{"compound": "ordered Hf0.5Zr0.5Sb0.5P0.5", "space_group": "P-6m2", "system": "cell parameters taken from HfZrAsP", "method": "r2SCAN meta-GGA", "single-crystal elastic constant C33 [GPa]": 282.6, "single-crystal elastic constant C44 [GPa]": 163.1, "Poisson's ratio ν_H in the Hill approximation": 0.279, "v_L (polycrystal) [km/s]": 5.731, "transverse elastic wave velocity in the polycrystal [km/s]": 3.174, "Θ_D (elastic) [K]": 393.8}
{"compound": "ordered Na0.5Li0.5NbTe2", "space_group": "P-3m1", "system": "cell parameters taken from NaLiNb2Se4", "method": "r2SCAN meta-GGA", "single-crystal elastic constant C33 [GPa]": 191.2, "single-crystal elastic constant C44 [GPa]": 94.19, "Poisson's ratio ν_H in the Hill approximation": 0.287, "v_L (polycrystal) [km/s]": 5.331, "transverse elastic wave velocity in the polycrystal [km/s]": 2.913, "Θ_D (elastic) [K]": 360.5}
{"compound": "Ti2CSb", "space_group": "P6_3/mmc", "method": "DFT (PBEsol)", "single-crystal elastic constant C33 [GPa]": 254.2, "single-crystal elastic constant C44 [GPa]": 103.5, "Poisson's ratio ν_H in the Hill approximation": 0.318, "v_L (polycrystal) [km/s]": 5.995, "transverse elastic wave velocity in the polycrystal [km/s]": 3.099, "Θ_D (elastic) [K]": 423.2}
{"compound": "NiAs-type magnesium selenide", "method": "DFT (PBEsol)", "single-crystal elastic constant C33 [GPa]": 142.1, "single-crystal elastic constant C44 [GPa]": 30.09, "Poisson's ratio ν_H in the Hill approximation": 0.270, "v_L (polycrystal) [km/s]": 5.154, "transverse elastic wave velocity in the polycrystal [km/s]": 2.895, "Θ_D (elastic) [K]": 351.6}
{"compound": "FrRbNaSb", "space_group": "P-3m1", "method": "HSE06 hybrid DFT", "single-crystal elastic constant C33 [GPa]": 8.06, "single-crystal elastic constant C44 [GPa]": 7.24, "Poisson's ratio ν_H in the Hill approximation": 0.228, "v_L (polycrystal) [km/s]": 2.091, "transverse elastic wave velocity in the polycrystal [km/s]": 1.241, "Θ_D (elastic) [K]": 114.3}
{"compound": "RuCoAg2Al6", "space_group": "P3m1", "system": "cell parameters taken from RuCoCu2Al6", "method": "r2SCAN meta-GGA", "single-crystal elastic constant C33 [GPa]": 366.4, "single-crystal elastic constant C44 [GPa]": 80.98, "Poisson's ratio ν_H in the Hill approximation": 0.296, "v_L (polycrystal) [km/s]": 7.000, "transverse elastic wave velocity in the polycrystal [km/s]": 3.765, "Θ_D (elastic) [K]": 513.3}
{"compound": "ordered Ta0.5Nb0.5Co2", "space_group": "P-3m1", "method": "DFT (PBEsol)", "single-crystal elastic constant C33 [GPa]": 454.7, "single-crystal elastic constant C44 [GPa]": 75.92, "Poisson's ratio ν_H in the Hill approximation": 0.318, "v_L (polycrystal) [km/s]": 5.880, "transverse elastic wave velocity in the polycrystal [km/s]": 3.036, "Θ_D (elastic) [K]": 439.1}
{"compound": "BiBr3", "space_group": "R-3", "method": "DFT-LDA", "single-crystal elastic constant C33 [GPa]": 22.66, "single-crystal elastic constant C44 [GPa]": 7.76, "Poisson's ratio ν_H in the Hill approximation": 0.288}
{"compound": "NbWMn4", "space_group": "P-3m1", "method": "r2SCAN meta-GGA", "single-crystal elastic constant C33 [GPa]": 451.9, "single-crystal elastic constant C44 [GPa]": 78.77, "Poisson's ratio ν_H in the Hill approximation": 0.363, "v_L (polycrystal) [km/s]": 6.105, "transverse elastic wave velocity in the polycrystal [km/s]": 2.828, "Θ_D (elastic) [K]": 408.4}
{"compound": "CS2 (carbon disulphide)", "space_group": "P4_2/mnm", "method": "DFT-LDA", "single-crystal elastic constant C33 [GPa]": 14.21, "single-crystal elastic constant C44 [GPa]": 4.55, "Poisson's ratio ν_H in the Hill approximation": 0.363}
{"compound": "VSSe", "space_group": "P63mc", "method": "rev-vdW-DF2", "remark": "not the ground state; doubtful", "single-crystal elastic constant C33 [GPa]": 50.93, "single-crystal elastic constant C44 [GPa]": 13.28, "Poisson's ratio ν_H in the Hill approximation": 0.232}
{"compound": "Ru2Ge", "space_group": "P-62m", "method": "HSE06 hybrid DFT", "single-crystal elastic constant C33 [GPa]": 388.4, "single-crystal elastic constant C44 [GPa]": 149.1, "Poisson's ratio ν_H in the Hill approximation": 0.319, "v_L (polycrystal) [km/s]": 6.080, "transverse elastic wave velocity in the polycrystal [km/s]": 3.135, "Θ_D (elastic) [K]": 433.3}
{"compound": "BaIrRh2In4", "space_group": "R-3m", "method": "DFT (PBEsol)", "single-crystal elastic constant C33 [GPa]": 88.36, "single-crystal elastic constant C44 [GPa]": 39.35, "Poisson's ratio ν_H in the Hill approximation": 0.270, "v_L (polycrystal) [km/s]": 3.758, "transverse elastic wave velocity in the polycrystal [km/s]": 2.110, "Θ_D (elastic) [K]": 249.4}
{"compound": "ordered Mg0.5Hg0.5S0.25Se0.75", "space_group": "P3m1", "method": "HSE06 hybrid DFT", "single-crystal elastic constant C33 [GPa]": 83.80, "single-crystal elastic constant C44 [GPa]": 14.88, "Poisson's ratio ν_H in the Hill approximation": 0.352, "v_L (polycrystal) [km/s]": 3.674, "transverse elastic wave velocity in the polycrystal [km/s]": 1.755, "Θ_D (elastic) [K]": 195.9}
{"compound": "SrAg6As2", "space_group": "P4/mmm", "method": "DFT (PBEsol)", "single-crystal elastic constant C33 [GPa]": 123.6, "single-crystal elastic constant C44 [GPa]": 27.56, "Poisson's ratio ν_H in the Hill approximation": 0.351, "v_L (polycrystal) [km/s]": 3.707, "transverse elastic wave velocity in the polycrystal [km/s]": 1.777, "Θ_D (elastic) [K]": 221.8}
{"compound": "Mo3Co2Cu3", "space_group": "R32", "method": "r2SCAN meta-GGA", "remark": "doubtful: a missing or small moment may come from starting with too little spin, or none", "single-crystal elastic constant C33 [GPa]": 309.6, "single-crystal elastic constant C44 [GPa]": 55.30}
{"compound": "VRe7", "space_group": "P4/mmm", "system": "cell parameters taken from VW7", "method": "DFT (PBEsol)", "single-crystal elastic constant C33 [GPa]": 358.9, "single-crystal elastic constant C44 [GPa]": 138.7, "Poisson's ratio ν_H in the Hill approximation": 0.332, "v_L (polycrystal) [km/s]": 4.743, "transverse elastic wave velocity in the polycrystal [km/s]": 2.379, "Θ_D (elastic) [K]": 319.7}
{"compound": "Zr4NbN4", "space_group": "I4/m", "method": "r2SCAN meta-GGA", "single-crystal elastic constant C33 [GPa]": 458.5, "single-crystal elastic constant C44 [GPa]": 119.2, "Poisson's ratio ν_H in the Hill approximation": 0.253, "v_L (polycrystal) [km/s]": 7.615, "transverse elastic wave velocity in the polycrystal [km/s]": 4.381, "Θ_D (elastic) [K]": 616.0}
{"compound": "NbAuIn", "space_group": "P6_3/mmc", "method": "DFT (PBEsol)", "single-crystal elastic constant C33 [GPa]": 210.5, "single-crystal elastic constant C44 [GPa]": 56.26, "Poisson's ratio ν_H in the Hill approximation": 0.356, "v_L (polycrystal) [km/s]": 4.266, "transverse elastic wave velocity in the polycrystal [km/s]": 2.018, "Θ_D (elastic) [K]": 256.4}
{"compound": "ordered Sc0.4Al0.4Ga0.2N", "space_group": "R-3m", "method": "HSE06 hybrid DFT", "single-crystal elastic constant C33 [GPa]": 543.1, "single-crystal elastic constant C44 [GPa]": 131.2, "Poisson's ratio ν_H in the Hill approximation": 0.240, "v_L (polycrystal) [km/s]": 9.588, "transverse elastic wave velocity in the polycrystal [km/s]": 5.608, "Θ_D (elastic) [K]": 869.0}
{"compound": "Sr2TaPt4Si3", "space_group": "P-4m2", "method": "DFT (PBEsol)", "single-crystal elastic constant C33 [GPa]": 168.7, "single-crystal elastic constant C44 [GPa]": 60.74, "Poisson's ratio ν_H in the Hill approximation": 0.377, "v_L (polycrystal) [km/s]": 4.140, "transverse elastic wave velocity in the polycrystal [km/s]": 1.842, "Θ_D (elastic) [K]": 233.4}
{"compound": "In2CN2O2", "space_group": "P6_3/mmc", "method": "GAM", "single-crystal elastic constant C33 [GPa]": 160.6, "single-crystal elastic constant C44 [GPa]": 15.26, "Poisson's ratio ν_H in the Hill approximation": 0.454, "v_L (polycrystal) [km/s]": 4.923, "transverse elastic wave velocity in the polycrystal [km/s]": 1.431, "Θ_D (elastic) [K]": 205.5}
{"compound": "KLaCl4", "space_group": "P4/mmm", "method": "HSE06 hybrid DFT", "single-crystal elastic constant C33 [GPa]": 39.70, "single-crystal elastic constant C44 [GPa]": 8.72, "Poisson's ratio ν_H in the Hill approximation": 0.291, "v_L (polycrystal) [km/s]": 3.982, "transverse elastic wave velocity in the polycrystal [km/s]": 2.160, "Θ_D (elastic) [K]": 232.3}
{"compound": "CsInCdCl6", "space_group": "P312", "method": "r2SCAN meta-GGA", "single-crystal elastic constant C33 [GPa]": 18.81, "single-crystal elastic constant C44 [GPa]": 6.50, "Poisson's ratio ν_H in the Hill approximation": 0.338, "v_L (polycrystal) [km/s]": 2.869, "transverse elastic wave velocity in the polycrystal [km/s]": 1.418, "Θ_D (elastic) [K]": 146.3}